Simulation summary

Cs$_2$Ag$_3$H$_5$ (C2/m, no. 12)
functional: r²SCAN
crystallographic density D$_x$: 5.149 g/cm3
mean NN distance: 2.011 Å
lattice constant a: 14.01 Å
unit cell dimension b: 3.816 Å
lattice parameter c: 7.922 Å
lattice parameter β (conventional cell): 115.1 °

Na$_3$F$_2$Cl (P$\bar{3}$m1, no. 164)
functional: GGA-PBEsol
remark: doubtful
hole conductivity effective mass (directional harmonic mean): 1.136 m0

VAg3Cu2 (P4/mmm)
functional: PET-MAD-S 1.6 (machine-learned potential)
remark: not the ground state
second-order elastic constant C$_{44}$: 65.11 GPa
Poisson's ratio (Voigt–Reuss–Hill average): 0.342
speed of sound (longitudinal, polycrystalline): 4.393 km s⁻¹
transverse wave speed c$_T$ in a polycrystalline solid: 2.155 km s⁻¹
Debye temperature Θ$_D$ from the average sound velocity: 293.8 K

Cs$_2$AgCl (R3m, no. 160)
functional: TASK
theoretical E$_g$ (direct): 3.345 eV

PbCdSnS$_3$ (P3m1, no. 156), (0001) plane strained biaxially by -0.75%
functional: r²SCAN
strain energy per atom: 0.850 meV/atom
mean biaxial stress (tension positive): -0.754 GPa

CoN (F-43m)
functional: BEEF-vdW
mean atomic volume: 9.7 Å³ per atom

Mg2Ag6B (Fm-3m), on the lattice of Mg2Pt6B
functional: GGA-PBEsol
DOS near E$_F$ (about ±0.2 eV): 0.237 states/eV per atom

GaAl$_2$N$_3$ (Imm2, no. 44), +2% equibiaxial strain in (001), other strain components zero
functional: GGA-PBEsol
strain energy per atom: 11.07 meV/atom
mean biaxial stress (tension positive): 8.072 GPa